DFT results

Within r2SCAN meta-GGA, Fe5 Ni4 [I4/mmm] is found to have a net magnetization of 1.89 μ_B/atom.